Computed values

Compound	Space group	Functional	Result
MnNa4N3	C2/c, no. 15	r2SCAN	electron effective mass 9.70 m_e
Sr5Ba7	C2/m, no. 12	r2SCAN	barium 5p occupation number per atom 6.0; centroid of the occupied Ba 5p PDOS (E_F = 0) -14.64 eV
Al5ZnCo4	P4/mmm, no. 123	r2SCAN	average volume per atom 12.1 Å3/atom
CrVP2	Pmc2_1, no. 26	r2SCAN	DOS(E_F) 0.068 per eV per atom
Zn2MgN2	P-3m1, no. 164	r2SCAN	mean Bader effective charge Q_B of Mg 1.73 e; mean Bader effective charge Q_B of Zn 0.94 e; mean Bader effective charge Q_B of N -1.80 e
Y12Fe6Bi	Im-3	r2SCAN	N(E_F) including spin-orbit coupling 0.95 per eV per atom
AlAg15Mg4	P4/mmm, no. 123	r2SCAN	maximum ρλ over the transport axes 10.6 ×10⁻¹⁶ Ω m²
Ta6VRu5	Cmmm	r2SCAN	⟨V_Bader⟩(Ta) 14.1 Å³; ⟨V_Bader⟩(V) 11.4 Å³; ⟨V_Bader⟩(Ru) 18.3 Å³